La2CrO6 in C2/c, (001) surface, d_slab = 12.0 Å by r²SCAN -> ionization potential (IP) 5.2 eV
W2SO5 in P4mm by PET-OMAD-S (machine-learned potential) -> bulk modulus B0 50 GPa
Ba4La3YTe8 in R-3m, Ca(Ba) (site 1 of 2), 1 in every 8 substituted by r2SCAN+D3(BJ)+SOC (remark: doubtful: it includes the strain energy of another functional's geometry) -> ΔE_sub 0.9 eV
ZrSn3S7Te in P3m1, neutral Te-on-Sn antisite (site 3 of 3), 36-atom cell, from the pure elements by r2SCAN+rVV10 (remark: doubtful: it includes the strain energy of another functional's geometry) -> defect formation energy 1.9 eV
Ta3NbMoS10 in R3m, neutral S vacancy (site 6 of 10), 45-atom cell by r²SCAN -> DOS within ~0.4 eV of EF 0.471 states/eV per atom
Pt3Ni2CuAl6 in Cmmm, neutral Al(Ni), 24 atoms/cell by r²SCAN -> largest host-atom relaxation distance 0.137 Å
Ba2SiO2S2 in P21/m, (010) surface, d_slab = 12.1 Å by r2SCAN+D4 -> ionization potential (IP) 5.6 eV
La5Ge2Te in Fmmm, neutral Ge(Te), 32-atom host supercell, chemical potentials taken from the elemental phases by TM (remark: doubtful: it includes the strain energy of another functional's geometry) -> defect formation energy 1.5 eV
TiAlNb2C4 in C2/m, (010) surface, d_slab = 6.2 Å by HSE -> electron work function 3.8 eV
IrAu8 in I4/mmm by r2SCAN-L -> DOS within ~0.4 eV of EF 0.547 states/eV per atom
Ag6Al in R-3, (0001) surface, d_slab = 9.3 Å by HSE -> DOS within ~0.2 eV of EF 0.260 states/eV per atom
CrB-type HfPt by r²SCAN -> a-axis lattice constant 3.389 Å, b-axis lattice constant 10.31 Å, c 4.272 Å
Mg5YAg6 in P2/m, In(Mg) (site 1 of 3), doped with 10% indium by r²SCAN -> a-axis lattice constant 4.822 Å, b-axis lattice constant 6.669 Å, c 7.590 Å, mean dopant-site bond length (CN = 14) 3.123 Å, relative variation of the volume per atom 0.357 %
Mg2Ag2Ga2Se5I in Cm, middle dopant pair by r²SCAN -> calculated electronic gap between occupied and empty levels 0.000 eV
HfZrTi2S8 in P-1 by PET-MAD-S 1.6 (machine-learned potential) (remark: doubtful: it includes the strain energy of another functional's geometry) -> mixing energy relative to ZrTiS4 and HfTiS4 in the C2/m structure -0.564 meV per atom
In2TaNbO8 in C2 by r²SCAN -> volumetric mass density 7.180 g/cm^3, average distance from each atom to its closest neighbor 1.962 Å, a-axis lattice constant 9.672 Å, b-axis lattice constant 11.60 Å, c 7.097 Å, conventional unit cell angle β 132.8 degrees